AlAs2In5N4 (Cm, #8), Si_In (next to 4 N), 1 in 15 / AM05 / computed gap between the highest occupied and lowest unoccupied levels: 0.000 eV
BiSb3Te6 (Cm, #8), v_Te⁰ (site 2 of 6), 30-atom cell / PBE+D3(BJ) / computed gap between the highest occupied and lowest unoccupied levels: 0.133 eV
Sn2Ge3SiN8 (Cm), neutral N vacancy (site 3 of 6), 28-atom cell / PBEsol / computed gap between the highest occupied and lowest unoccupied levels: 0.000 eV
As4Ga2In3P (Cm, #8), v_In⁰ (next to 3 As and 1 P), 30-atom cell / PBE / computed gap between the highest occupied and lowest unoccupied levels: 0.000 eV
HfSe2 (P-3m1), under -1% of biaxial strain in the (0001) plane / PBE+D3(BJ) / computed gap between the highest occupied and lowest unoccupied levels: 0.121 eV
Hf2S3Te3, I_Te (site 3 of 3) in a sheet, under +1% of biaxial strain in its plane, 1 in 12 / PBEsol / computed gap between the highest occupied and lowest unoccupied levels: 0.000 eV
SSeSn (C2/m, #12), Nb_Sn (next to 2 S and 4 Se), 12.5% Nb / vdW-DF-C09 (remark: doubtful: the moment doesn't fit the electron count, so bands are partly filled on this k-mesh) / computed gap between the highest occupied and lowest unoccupied levels: 0.000 eV
InGa3Se2S2 (P3m1), Pb substituting for In, 1 in 4 / LDA (remark: doubtful: the moment doesn't fit the electron count, so bands are partly filled on this k-mesh) / computed gap between the highest occupied and lowest unoccupied levels: 0.000 eV
GaInO2, Cd_In in a sheet, 11.1% Cd / HSE06 / computed gap between the highest occupied and lowest unoccupied levels: 0.000 eV
Pb5S4Se2Sn (P1, #1), Bi_Pb (site 5 of 5), 1 in 15 / PBEsol / computed gap between the highest occupied and lowest unoccupied levels: 0.000 eV
rhombohedral Al4C3 (R-3m, #166), Si_C (4-fold site), under -1.5% of biaxial strain in the (0001) plane, 1 in 12 / LDA / computed gap between the highest occupied and lowest unoccupied levels: 0.000 eV
LiNRu (P63mc, #186), Mn_Ru, under +1.6% of biaxial strain in the (0001) plane (on the ordered crystal's own axes), 1 in 8 / PBE (remark: doubtful) / computed gap between the highest occupied and lowest unoccupied levels: 0.000 eV
Ge2SbAsTe5 (P3m1) / rev-vdW-DF2 / computed gap between the highest occupied and lowest unoccupied levels: 0.148 eV
SnGe2Sb6S3Te9 (Cm), neutral Te-on-Sb antisite (site 2 of 4), 42-atom cell / rVV10 / computed gap between the highest occupied and lowest unoccupied levels: 0.000 eV
B20 RhSi (P213), neutral Si vacancy, 32-atom cell / PBE / computed gap between the highest occupied and lowest unoccupied levels: 0.000 eV
Al4AsSb3 (I-42m, #121), Pb_Al, 25% Pb / r²SCAN / computed gap between the highest occupied and lowest unoccupied levels: 0.000 eV
Ge2Si3 (R3m, #160), B_Si (site 5 of 6), 16.7% B / PBE / computed gap between the highest occupied and lowest unoccupied levels: 0.000 eV
AlB3GaN5 (R3m, #160), O_N (site 3 of 5), 20% O / PBE / computed gap between the highest occupied and lowest unoccupied levels: 0.000 eV
ReSTe (I-4m2, #119), v_Te⁰, 24-atom cell / PBE0 (remark: doubtful: the run may have ended in a false, metastable or unconverged electronic or spin state) / computed gap between the highest occupied and lowest unoccupied levels: 0.000 eV / total spin magnetic moment of the cell: 0.500 μB / largest single-site spin moment (m_max): 0.399 μB
Sn5Si3 (Cm), C substituting for Sn (site 5 of 5), 20% C / LAK / computed gap between the highest occupied and lowest unoccupied levels: 0.000 eV
Mo2S2SeTe (P3m1), neutral Mo vacancy (next to 3 S and 3 Te), 24-atom cell / LDA / computed gap between the highest occupied and lowest unoccupied levels: 0.000 eV
Mg2O4Si (Fd-3m, #227), F_i⁰, 28-atom cell / HSE06@PBE / computed gap between the highest occupied and lowest unoccupied levels: 3.535 eV / total spin magnetic moment of the cell: 1 μB / largest single-site spin moment (m_max): 0.397 μB
Mg3O5Zn2 (R-3m, #166), F_O (next to 6 Mg), 20% F / r2SCAN+D3(BJ) / computed gap between the highest occupied and lowest unoccupied levels: 0.000 eV
Mo2S7SeW2 (P3m1, #156), P_S (site 4 of 7), 14.3% P / rev-vdW-DF2 / computed gap between the highest occupied and lowest unoccupied levels: 0.000 eV